Computed values

mBJ gives Mg3Y2P4 (P-43m) (on the lattice of Mg3Y2As4) a hole mass (harmonic mean over directions) of 0.751 m_e.